First-principles data

Compound	Symmetry	Case	Method	Remark	Result
ScGaP2O8	P-4	-	hybrid DFT (HSE06)	-	calculated E_gap 6.84 eV
iron aluminum gallium fluoride (Fe2AlGaF10)	C2/m	-	DFT (r2SCAN)	doubtful: it includes the strain energy of another functional's geometry	enthalpy of formation -2.89 eV/atom
hafnium(IV) sulfide	P63mc	ultrathin sheet, 1 layer	DFT (PBE)	-	calculated direct band gap 2.154 eV
intermetallic TaNb3Mo2	P-3m1	(11-20) surface plane, 4.6 Å film	DFT (PBEsol)	-	surface energy σ 2.69 J/m²